Within LAK, W2MoCrC4 (Pmm2) (remark: doubtful: it includes the strain energy of another functional's geometry) is found to have a formation energy from the elements of 0.03 eV atom⁻¹.